Computed values

| crystal | symmetry | case | experiment | method | remark | result |
|---|---|---|---|---|---|---|
| CaZrO3 | P3m1 | +2% biaxial strain in the (0001) plane, other dimensions held | - | DFT-LDA | - | E_strained − E_unstrained 12.08 meV per atom; direction-averaged in-plane stress σip (positive for tension) 8.111 GPa |
| CaMnTe2 | C2/m | - | - | GGA-PBE | - | E_form -0.8 eV atom⁻¹ |
| MoSe8V2W | P-6m2, hexagonal | - | - | rev-vdW-DF2 | - | average volume per atom 20 A^3/atom |
| Fe2LuO4 | C2/m, monoclinic | - | - | r²SCAN | - | max. atomic spin moment ms 3.789 μB |
| HfSSe3Sn | - | nanosheet, +1.5% biaxial strain in its plane | - | r²SCAN | - | calculated band gap 0.3 eV |
| ThCo2Sn2 | P4/nmm | spins alternating (110) planes | - | rVV10 | doubtful: it includes the strain energy of another functional's geometry | energy relative to the ferromagnetically initialized state -0.03 meV per Co atom |
| ordered KCl0.5Br0.5 | P4/mmm, tetragonal | on the lattice of Tl2ClBr | - | GGA-PBE | - | bulk modulus 15 GPa |
| Al3As4In3P2 | Cm, monoclinic | +1.6% biaxial strain in the (010) plane | - | GGA-PBEsol | - | length of lattice vector a 13.86 Å; lattice constant b 4.062 Å; cell parameter along the c axis 11.80 Å; density ρ 4.348 g/cm³; average nearest-neighbor distance 2.492 Å; shortest bond length from As to its first coordination sphere 2.471 Å |
| Ba2InNbO6 | P4/mmm | +1% biaxial strain in the (001) plane | - | GGA-PBEsol | - | average volume per atom 14 A^3/atom |
| YGaO3 | C2/m | - | - | GGA-PBE | doubtful | hole eff. mass (directional harmonic avg.) 1.957 m_e |
| diamond-cubic Ge | - | - | bulk modulus = 75 GPa (4-coordinated) | r²SCAN | - | bulk modulus 73 GPa |
| ordered AlP0.2As0.8 | R3m, rhombohedral | - | - | HSE03 | - | calculated smallest direct gap 2.690 eV |